Simulation summary

| formula | system | theory | remark | result |
|---|---|---|---|---|
| gaseous TiCl2Br2 | name: dibromodichlorotitanium | binary-encounter-Bethe (BEB) theory on Hartree-Fock orbitals with an ωB97M-V threshold | not checked against measurements; Hartree-Fock's electronic state may differ from DFT's | peak total electron-impact ionization cross section 15.9 Å²; electron energy at the peak of the ionization cross section 70 eV |
| gaseous TaH2F2 | name: difluorodihydridotantalum | binary-encounter-Bethe (BEB) theory on Hartree-Fock orbitals with an ωB97M-V threshold | not checked against measurements; Hartree-Fock's electronic state may differ from DFT's | peak total electron-impact ionization cross section 6.86 Å²; electron energy at the peak of the ionization cross section 88 eV |
| gaseous WH2Cl | name: chlorodihydridotungsten | binary-encounter-Bethe (BEB) theory on Hartree-Fock orbitals with an ωB97M-V threshold | not checked against measurements; Hartree-Fock's electronic state may differ from DFT's | peak total electron-impact ionization cross section 9.16 Å²; electron energy at the peak of the ionization cross section 68 eV |
| gaseous RhFCl | name: chlorofluororhodium | binary-encounter-Bethe (BEB) theory on Hartree-Fock orbitals with an ωB97M-V threshold | not checked against measurements; Hartree-Fock's electronic state may differ from DFT's | peak total electron-impact ionization cross section 8.56 Å²; electron energy at the peak of the ionization cross section 86 eV |
| gaseous RuI(CO)3 | name: tricarbonyliodoruthenium | binary-encounter-Bethe (BEB) theory on Hartree-Fock orbitals with an ωB97M-V threshold | not checked against measurements; Hartree-Fock's electronic state may differ from DFT's | peak total electron-impact ionization cross section 17.5 Å²; electron energy at the peak of the ionization cross section 76 eV |
| gaseous SiCl2(NMe3) | name: dichloro(trimethylamine)silicon | binary-encounter-Bethe (BEB) theory on Hartree-Fock orbitals with an ωB97M-V threshold | not checked against measurements | peak total electron-impact ionization cross section 19.6 Å²; electron energy at the peak of the ionization cross section 70 eV |
| gaseous [LiI]2 | name: lithium iodide dimer | binary-encounter-Bethe (BEB) theory on Hartree-Fock orbitals with an ωB97M-V threshold | not checked against measurements | peak total electron-impact ionization cross section 14.7 Å²; electron energy at the peak of the ionization cross section 48 eV |
| gaseous BMe2(NHMe) | name: dimethyl(methylamino)borane | binary-encounter-Bethe (BEB) theory on Hartree-Fock orbitals with an ωB97M-V threshold | not checked against measurements | peak total electron-impact ionization cross section 12.9 Å²; electron energy at the peak of the ionization cross section 75 eV |
| gaseous GeHF3 | name: trifluorogermane | binary-encounter-Bethe (BEB) theory on Hartree-Fock orbitals with an ωB97M-V threshold | - | peak total electron-impact ionization cross section 5.51 Å² |
| gaseous TiCl3(OtBu) | name: (tert-butoxo)trichlorotitanium | binary-encounter-Bethe (BEB) theory on Hartree-Fock orbitals with an ωB97M-V threshold | not checked against measurements; Hartree-Fock's electronic state may differ from DFT's | peak total electron-impact ionization cross section 23.3 Å²; electron energy at the peak of the ionization cross section 77 eV |
| gaseous GaEt3 | name: triethylgallium (TEGa) | binary-encounter-Bethe (BEB) theory on Hartree-Fock orbitals with an ωB97M-V threshold | not checked against measurements | peak total electron-impact ionization cross section 20.3 Å²; electron energy at the peak of the ionization cross section 73 eV |
| gaseous ZnMe(hfac) | name: (hexafluoroacetylacetonato)(methyl)zinc | binary-encounter-Bethe (BEB) theory on Hartree-Fock orbitals with an ωB97M-V threshold | not checked against measurements | peak total electron-impact ionization cross section 19.9 Å²; electron energy at the peak of the ionization cross section 108 eV |
| gaseous Mn(EtCp)2 | name: bis(ethylcyclopentadienyl)manganese | binary-encounter-Bethe (BEB) theory on Hartree-Fock orbitals with an ωB97M-V threshold | not checked against measurements; its ionization threshold is unsure; Hartree-Fock's electronic state may differ from DFT's; a ground state's spin is unsure | peak total electron-impact ionization cross section 35.6 Å²; electron energy at the peak of the ionization cross section 76 eV |
| gaseous SH | name: sulfanyl radical | binary-encounter-Bethe (BEB) theory on Hartree-Fock orbitals with an ωB97M-V threshold | - | peak total electron-impact ionization cross section 4.05 Å² |
| gaseous BCl2(AsH3) | name: (arsine)dichloroboron | binary-encounter-Bethe (BEB) theory on Hartree-Fock orbitals with an ωB97M-V threshold | not checked against measurements | peak total electron-impact ionization cross section 13.5 Å²; electron energy at the peak of the ionization cross section 64 eV |
| gaseous Mo(PhEt)(CO) | name: carbonyl(ethylbenzene)molybdenum | binary-encounter-Bethe (BEB) theory on Hartree-Fock orbitals with an ωB97M-V threshold | not checked against measurements; Hartree-Fock's electronic state may differ from DFT's | peak total electron-impact ionization cross section 27.7 Å²; electron energy at the peak of the ionization cross section 72 eV |
| gaseous ScI2(OH) | name: hydroxodiiodoscandium | binary-encounter-Bethe (BEB) theory on Hartree-Fock orbitals with an ωB97M-V threshold | not checked against measurements; Hartree-Fock's electronic state may differ from DFT's | peak total electron-impact ionization cross section 15.5 Å²; electron energy at the peak of the ionization cross section 58 eV |
| gaseous VH3 | name: vanadium trihydride | binary-encounter-Bethe (BEB) theory on Hartree-Fock orbitals with an ωB97M-V threshold | not checked against measurements; its ionization threshold is unsure; Hartree-Fock's electronic state may differ from DFT's | peak total electron-impact ionization cross section 5.54 Å²; electron energy at the peak of the ionization cross section 62 eV |
| gaseous ZrCl4(NHMe2) | name: tetrachloro(dimethylamine)zirconium | binary-encounter-Bethe (BEB) theory on Hartree-Fock orbitals with an ωB97M-V threshold | not checked against measurements; Hartree-Fock's electronic state may differ from DFT's | peak total electron-impact ionization cross section 23.2 Å²; electron energy at the peak of the ionization cross section 74 eV |
| gaseous SeCl(NCO) | name: chloro(isocyanato)selenium | binary-encounter-Bethe (BEB) theory on Hartree-Fock orbitals with an ωB97M-V threshold | not checked against measurements | peak total electron-impact ionization cross section 10.5 Å²; electron energy at the peak of the ionization cross section 78 eV |
| gaseous Mo(EtCp)2H2 | name: bis(ethylcyclopentadienyl)dihydridomolybdenum | binary-encounter-Bethe (BEB) theory on Hartree-Fock orbitals with an ωB97M-V threshold | not checked against measurements; Hartree-Fock's electronic state may differ from DFT's | peak total electron-impact ionization cross section 38.9 Å²; electron energy at the peak of the ionization cross section 72 eV |
| gaseous InHF | name: fluorohydridoindium | binary-encounter-Bethe (BEB) theory on Hartree-Fock orbitals with an ωB97M-V threshold | not checked against measurements | peak total electron-impact ionization cross section 5.29 Å²; electron energy at the peak of the ionization cross section 91 eV |
| gaseous BMe2(OH2) | name: aquadimethylboron | binary-encounter-Bethe (BEB) theory on Hartree-Fock orbitals with an ωB97M-V threshold | not checked against measurements | peak total electron-impact ionization cross section 11.1 Å²; electron energy at the peak of the ionization cross section 71 eV |
| gaseous GeF4(NHMe2) | name: (dimethylamine)tetrafluorogermanium | binary-encounter-Bethe (BEB) theory on Hartree-Fock orbitals with an ωB97M-V threshold | not checked against measurements | peak total electron-impact ionization cross section 12.9 Å²; electron energy at the peak of the ionization cross section 102 eV |
| gaseous TiCl3(NH3) | name: amminetrichlorotitanium | binary-encounter-Bethe (BEB) theory on Hartree-Fock orbitals with an ωB97M-V threshold | not checked against measurements; its ionization threshold is unsure; Hartree-Fock's electronic state may differ from DFT's | peak total electron-impact ionization cross section 15.4 Å²; electron energy at the peak of the ionization cross section 72 eV |
| gaseous Ru(allyl)Cl(CO) | name: (allyl)(carbonyl)chlororuthenium | binary-encounter-Bethe (BEB) theory on Hartree-Fock orbitals with an ωB97M-V threshold | not checked against measurements; Hartree-Fock's electronic state may differ from DFT's | peak total electron-impact ionization cross section 17.5 Å²; electron energy at the peak of the ionization cross section 79 eV |
| gaseous Si(CF3) | name: (trifluoromethyl)silicon | binary-encounter-Bethe (BEB) theory on Hartree-Fock orbitals with an ωB97M-V threshold | not checked against measurements | peak total electron-impact ionization cross section 7.38 Å²; electron energy at the peak of the ionization cross section 92 eV |
| gaseous PH2(SiMe3) | name: (trimethylsilyl)phosphine | binary-encounter-Bethe (BEB) theory on Hartree-Fock orbitals with an ωB97M-V threshold | not checked against measurements | peak total electron-impact ionization cross section 16.3 Å²; electron energy at the peak of the ionization cross section 67 eV |
| gaseous HfEtCl | name: chloro(ethyl)hafnium | binary-encounter-Bethe (BEB) theory on Hartree-Fock orbitals with an ωB97M-V threshold | not checked against measurements; Hartree-Fock's electronic state may differ from DFT's; the spin-orbit correction may lower a closed shell slightly too much | peak total electron-impact ionization cross section 14.0 Å²; electron energy at the peak of the ionization cross section 64 eV |
| gaseous tBu-amd | name: the neutral radical of the N,N'-di-tert-butylacetamidinato ligand | binary-encounter-Bethe (BEB) theory on Hartree-Fock orbitals with an ωB97M-V threshold | - | peak total electron-impact ionization cross section 28.5 Å² |
| gaseous CoCp2 | name: bis(cyclopentadienyl)cobalt | binary-encounter-Bethe (BEB) theory on Hartree-Fock orbitals with an ωB97M-V threshold | not checked against measurements; its ionization threshold is unsure; Hartree-Fock's electronic state may differ from DFT's; a ground state's spin is unsure | peak total electron-impact ionization cross section 23.8 Å²; electron energy at the peak of the ionization cross section 78 eV |
| gaseous WClBr | name: bromochlorotungsten | binary-encounter-Bethe (BEB) theory on Hartree-Fock orbitals with an ωB97M-V threshold | not checked against measurements; Hartree-Fock's electronic state may differ from DFT's; a ground state's spin is unsure | peak total electron-impact ionization cross section 12.1 Å²; electron energy at the peak of the ionization cross section 66 eV |